Task: estimate the r²SCAN result for Y_Al-C_Al in α-Al2O3 in R-3c, rhombohedral (charge +1, C1 symmetry, local vibrational mode: the 2nd highest of 3) (remark: its lab check passed, but had no case like this).
Answer: harmonic isotope shift ν(¹³C) − ν(¹²C) for substitution of the defect C atom -41.2 1/cm